First-principles data

compound  symmetry  case  theory  remark  result
F atom elimination from ScF₂ upon gas-phase electron capture to leave the ScF⁻ anion  -  -  r2SCAN-D4//ωB97X-D3(BJ)  not checked against measurements  thermochemical threshold at 0 K 5.81 eV
Co at the fcc Cu Σ9 (114)[11̄0] symmetric tilt GB  -  solute replacing Cu at 3.6 Å from the GB plane, coverage of 1 atom per 1.08 nm²  r2SCAN  this method missed its lab check  dopant or impurity segregation energy, bulk Cu substitutional site as zero (negative if trapped) 0.00 eV
La-substituted wurtzite GaN (8.33% cation-site substitution)  -  no applied stress, one SQS realization with cell contents Ga₄₄La₄N₄₈  r2SCAN  not checked against measurements  stiffened longitudinal acoustic velocity along c 7.42 km/s
monoclinic HfO2  P21/c  F on O's site next to F on O's site, charge -1, spin 1/2, on the O site with 3 Hf at a mean 2.08 Å and the O site with 3 Hf at a mean 2.08 Å, about C1 symmetry, nucleus: O with 3 Hf at 2.02 to 2.09 Å, 3.64 Å from the atom with the most spin  HSE06  -  ¹⁷O A-tensor eigenvalue of smallest magnitude -7.98 MHz; intermediate-magnitude principal value of the ¹⁷O hyperfine tensor -8.60 MHz; ¹⁷O A-tensor eigenvalue of largest magnitude -22.8 MHz; core-polarization contribution to the ¹⁷O isotropic hyperfine coupling constant 3.36 MHz
Ga+Nb co-substituted ZrO₂ with the tetragonal P42/nmc structure (cation-site fractions: 3.12% Ga, 3.12% Nb)  -  no applied stress, one SQS realization with cell contents Zr₃₀GaNbO₆₄  HSE06  not checked against measurements  calculated electronic band gap (counting any defect levels) 5.01 eV
SiI₃OCH₃* → SiI₂OCH₃* + I* on the Si-terminated TaSi₂(101̄2) surface  -  -  r2SCAN+rVV10//rev-vdW-DF2  not checked against measurements; the surface itself rearranges  ΔE_rxn (species adsorbed separately) -1.80 eV
B2 PdCa  -  crystal structure from r2SCAN  HSE06 + Boltzmann transport with a constant mean free path  not checked against measurements  transverse orbital magnetoresistance Δρ/ρ at Bλ = 100 T nm (averaged over three axes) 0.94 %; transverse orbital magnetoresistance Δρ/ρ at Bλ = 1000 T nm (averaged over three axes) 35 %; longitudinal Lorentz-force magnetoresistance Δρ/ρ_0 (three-axis mean, B × mean free path = 100 T nm) 0.045 %; longitudinal Lorentz-force magnetoresistance Δρ/ρ_0 (three-axis mean, B × mean free path = 1000 T nm) 0.61 %
the aqueous reaction Si(NH2)3(NHSiF3) + H3PO4 → SiF3(NH2) + Si(NH2)3(OP(O)(OH)2)  -  undissociated molecules at 1 mol/L in pure water, no explicit solvent  PBE0-D3(BJ)/SMD//B3LYP-D4  checked against only a few measurements  ΔG_rxn at 25 °C -75.8 kJ/mol
single gas-phase pair of neutral Cl and Bi atoms  -  lowest-energy electronic solution found, vs. two non-interacting atoms  scalar-relativistic CCSD(T)  not checked against measurements  V(r = 0.4 Å) 3881.0 eV; V(r = 0.45 Å) 2769.3 eV; V(r = 0.5 Å) 2028.1 eV; V(r = 0.6 Å) 1166.0 eV; V(r = 0.7 Å) 697.2 eV; V(r = 0.8 Å) 426.8 eV
Ru(0001), with a full layer of H in fcc hollows  -  surface Ru atom (bonded to 3 H and 9 Ru, and to Zr of the adsorbate; level with the adsorbate-free surface's top heavy atom) beside intact adsorbed Zr(NMe2)4, coverage 0.99 per nm²  RPBE ΔSCF on r2SCAN+rVV10 geometries  its lab check passed, but had no case like this; partly dissociated, with a bond stretched by over 18%; a bond of the surface opens  Ru 3d5/2 binding energy (referenced to the Fermi level, calibrated to one measured line) 279.83 eV; Ru 3d5/2 binding energy shift relative to the substrate peak -0.16 eV
α-quartz germania  P3₁21, No. 152  F at the O position, charge 0, spin 1/2, about C1 symmetry, nucleus: O with 2 Ge at 1.73 to 1.76 Å, 3.42 Å from the atom with the most spin  HSE06  this charge is never the stable one  ¹⁷O A-tensor eigenvalue of smallest magnitude -14.8 MHz; intermediate-magnitude principal value of the ¹⁷O hyperfine tensor -15.1 MHz; ¹⁷O A-tensor eigenvalue of largest magnitude -17.5 MHz; core-polarization contribution to the ¹⁷O isotropic hyperfine coupling constant 0.08 MHz
amorphous Al2O3 with 7.2 OH per nm²  -  C atom (bonded to 2 H and 2 C; one of 2 alike) of intact adsorbed BuOH, coverage 0.90 per nm²  r2SCAN+rVV10  one small patch, and a learned potential made the glass; the surface is metastable, as it has a lower form  min. C-H bond distance 1.09 Å; maximum bond distance r_max(C–H) 1.10 Å; smallest bonded C–C distance 1.52 Å; largest bond length d(C–C) 1.53 Å; z coordinate relative to the highest non-hydrogen atom of the slab without adsorbate 0.9 Å
the gas-phase reaction [Cu(OiPr)]2 → 2 Cu(OiPr)  -  -  r2SCAN-D4//PBE0-D3(BJ)  not checked against measurements  ΔH_diss at 298 K 243.5 kJ/mol
(001)Si/SiO₂ structure (model no. 3)  -  O atom (bonded to 2 Si at 1.61 Å with an angle of 144°; 5.7 Å into the amorphous SiO2 from the interface) in a stack  r2SCAN ΔSCF on HSE06 geometries  atoms' shifts narrowly missed their lab check; one small model of the interface  core-level shift (CLS) of O 1s from its mean binding energy at interior sites of the amorphous SiO₂ -0.01 eV
the aqueous cleavage of the Si-O bond of Si(OH)3-OSiH3 (a cluster model of SiO2) by HF  -  1 further explicit water, etchant at 1 mol/L, associative path  ωB97M-V/C-PCM//B3LYP-D4  this method missed its lab check  Gibbs free energy of association of the separated reactants into the reactant complex at 25 °C 20.4 kJ/mol; Gibbs activation energy ΔG‡ of TS1 measured from the separate reactants (2 H transfers with formation of the Si-F bond, 25 °C) 80.8 kJ/mol; free energy of intermediate 1 (adduct) at 25 °C with respect to the separated reactants 25.3 kJ/mol; ΔG(TS2, 2 H transfers) vs. separated reactants at 25 °C 73.0 kJ/mol; ΔG of the second intermediate vs. separated reactants (adduct, 25 °C) 40.7 kJ/mol; relative free energy of the product complex (PC) at 25 °C, with the sum of the isolated reactants set to zero 11.2 kJ/mol
otherwise H-covered GaN(0001)-2×2 with N adatoms  -  reaction C2H5* + H* → C2H6(g) (recombinative desorption) at an adatom and the nearest rest atom (N-C2H5 and Ga-H), 1.05 nm² cell  transition-state theory on r2SCAN+rVV10  this method missed its lab check on barriers; the reference surface relaxed to a lower form  lg(k/s⁻¹) at 700 °C -2.9; lg(k/s⁻¹) at 900 °C 0.4; lg(k/s⁻¹) at 1100 °C 2.7
intermediate in the aqueous cleavage of the Si-H bond of SiH(SiH3)2-H (a cluster model of silicon) by HF2⁻  -  6 further explicit waters, etchant at 1 mol/L, associative path; at this point: adduct  ωB97M-V/SMD//B3LYP-D4  -  Wiberg bond index of the Si–H bond to the leaving group 0.88; central Si atomic charge (IAO) 0.53 e; IAO partial charge of the leaving hydrogen atom -0.19 e; Si-F WBO (newly formed bond) 0.29
polar orthorhombic (Pca21) ZrO2 with Ca on 3.12% of the cation sites and compensating vacancies on 1.56% of the O sites  -  (001) film at +3% biaxial strain, one quasi-random Zr31CaO63 cell, uniform polarization reversal through the tetragonal structure  LDA  not checked against measurements; the tetragonal structure is no minimum here, so the path may pass by others  end-point energy difference of the switching path (final minus initial) at fixed dopant arrangement 8.3 meV per formula unit; half of the polarisation reversal 2P_s along the c-axis 42.1 μC/cm²
tetragonal ditantalum silicide  I4/mcm, No. 140  substitutional Si on the Ta sublattice paired with a single Ta vacancy  r2SCAN  not checked against measurements; a lower path may exist  migration volume along c 0.7 Å^3; Vineyard prefactor of the jump rate, c-axis hop 26 THz; magnitude of the imaginary frequency at the saddle point along c 2.2 THz
Nb(110) with 3.3 F per nm² on its terrace  -  etch step *NbF3 + *F → NbF4(g) (the Nb is an adatom, and takes F from the terrace), 1.23 nm² cell  rev-vdW-DF2//r2SCAN+rVV10  not checked against measurements; the initial surface has a lower form; the open-shell product is less sure  ΔE_rxn including desorption of the products 3.20 eV
β-Si₃N₄ (0001) with surface densities of 6.0 nm⁻² for NH₂ and 6.0 nm⁻² for NH  -  F atom (in F4H2MoN; bonded to Mo; accepting an H bond from N; one of 3 alike) of the adsorbed product of the step N-MoF5* + NH3 → N-MoF4(NH2)* + HF (earlier: MoF6 binds at N-H and loses F as HF), surface concentration Γ = 0.67 nm⁻²  PBEsol ΔSCF on r2SCAN+rVV10 geometries  not checked against measurements; the product may have lower forms  F 1s binding energy shift relative to F bonded to Mo in gas-phase MoF₆ -5.32 eV
single Cl adatom on clean NiSi(010) (Pnma setting with b as the shortest axis)  -  -  transition-state theory on RPBE with r2SCAN+rVV10's prefactor  the same calculation in r2SCAN+rVV10 missed its lab check on barriers; probably depends on the cell's size; the thin slab distorts; the surface is metastable, as it has a lower form  jump rate per path along the easiest diffusion direction at 25 °C 73000 s⁻¹; jump rate per path along the easiest diffusion direction at 100 °C 2.5e+06 s⁻¹; jump rate per path along the easiest diffusion direction at 250 °C 1.4e+08 s⁻¹; jump rate per path along the easiest diffusion direction at 400 °C 1.3e+09 s⁻¹
single gas-phase pair of neutral Br and Ta atoms  -  lowest-lying state found, classical elastic scattering, repulsive part of the interaction, vs. relative kinetic energy  scalar-relativistic CCSD(T)  not checked against measurements; less sure, as one determinant describes the pair poorly  diffusion cross section at 100 eV 4.94 Å²; diffusion cross section at 300 eV 3.13 Å²; diffusion cross section at 1000 eV 1.75 Å²
the reaction N(CH3)2* → CH3NCH2* + H* on Si-terminated Mo3Si(110)  -  -  harmonic transition-state theory on r2SCAN+rVV10//rev-vdW-DF2  the same calculation in rev-vdW-DF2 missed its lab check on barriers  base-10 logarithm of the forward reaction rate constant in s⁻¹ at 200 °C 3.3; base-10 logarithm of the forward reaction rate constant in s⁻¹ at 300 °C 5.0; base-10 logarithm of the forward reaction rate constant in s⁻¹ at 400 °C 6.1; base-10 logarithm of the per-site reverse rate constant in s⁻¹ at 300 °C and unit coverages 8.2
CoSi₂(111) without adsorbates, its outer trilayer consisting of one Co plane between two Si planes  -  surface Co atom (bonded to 7 Si, and to Si of the adsorbate; 0.4 Å below the adsorbate-free surface's top heavy atom) beside reacted Si2Cl6 (split into Cl5Si2 (on Co) and Cl (on Co and Si)), surface concentration Γ = 0.91 nm⁻²  r2SCAN on r2SCAN+rVV10 geometries  other products may be lower  ground-state partial charge on Co from Bader analysis -1.03 e; Bader charge on core-ionised Co, counting the hole's positive charge -0.76 e
a-Ga-Zn-O (cation ratio Ga:Zn = 1:1)  -  Ga atom (neighbours O at 1.87, 1.88, 1.98 and 2.04 Å; nearest metal Ga at 2.80 Å; 1.64 Å from the defect) at an O vacancy (charge +1; the missing O was bonded to 1 Ga and 2 Zn; nearest metals Ga at 1.6 Å, Zn at 1.9 Å, Zn at 1.9 Å, Zn at 3.4 Å and Zn at 3.5 Å)  LAK on r2SCAN geometries  not checked against measurements; a learned potential made the glass; the isotropic part lacks core polarization; this form is never the stable one in HSE06  ⁶⁹Ga isotropic hyperfine coupling constant 639 MHz; ⁶⁹Ga principal hyperfine coupling (smallest in magnitude) 610 MHz; intermediate-magnitude principal value of the ⁶⁹Ga hyperfine tensor 612 MHz; ⁶⁹Ga hyperfine tensor eigenvalue of greatest magnitude 694 MHz
gaseous SnCl2(NCMe)  -  name: (acetonitrile)dichlorotin  ωB97M-V//ωB97X-D3(BJ)  -  Sn 5p component of the MO hosting the attached electron after dissociation of the anion 88 %; Cl 3p component of the MO hosting the attached electron after dissociation of the anion 10 %; root-mean-square radius of the orbital occupied by the excess electron in the dissociated anion 2.1 Å
electron-induced dipolar dissociation (DD) of an isolated PtF molecule into Pt⁺ and F⁻  -  -  ωB97M-V//ωB97X-D3(BJ)  not checked against measurements; includes a large, rough spin-orbit shift  thermochemical threshold at 0 K 8.94 eV
reaction Ru(dmbd)* → Ru(CH3C(CH2)C(CH2)CH2)* + H* on Ru/Si-terminated CsCl-type RuSi(110)  -  dmbd: 2,3-dimethylbutadiene  harmonic transition-state theory on r2SCAN+rVV10//rev-vdW-DF2  the same calculation in rev-vdW-DF2 missed its lab check on barriers; the barrier may be too low, as DFT didn't follow the whole path  base-10 logarithm of the forward reaction rate constant in s⁻¹ at 200 °C 2.7; base-10 logarithm of the forward reaction rate constant in s⁻¹ at 300 °C 4.5; base-10 logarithm of the forward reaction rate constant in s⁻¹ at 400 °C 5.7; base-10 logarithm of the per-site reverse rate constant in s⁻¹ at 300 °C and unit coverages 8.1
monoclinic ordered Hf₀.₅Zr₀.₅O₂  Pc, No. 7  W at the Hf position, overall spin moment 1 μB when the defect charge is +1, 2 μB when it is 0  DD-r2SCAN  the host also self-traps holes; such values missed their lab check  vertical transition energy for radiative hole capture, initial charge state 0 2.72 eV; vertical photoionization energy for hole emission from charge state +1 4.67 eV
GaMe3 adsorbed on bare amorphous InGaZnO4  -  coverage 0.86 per nm², reacted: split into GaC2H6 (on O) and CH3 (on Ga), 1 Ga-C bond opened  r2SCAN+rVV10  not checked against measurements; one small patch, and a learned potential made the glass; other products may be lower  reactive adsorption energy relative to the gas-phase molecule (negative = exothermic) -2.74 eV
c-silicon  -  Rh in an interstitial position, overall spin moment 1 μB when the defect charge is 0, 0 μB when it is -1  DD-r2SCAN  -  (0/-) acceptor level above the valence band 0.55 eV; (0/-) acceptor level below the conduction band 0.60 eV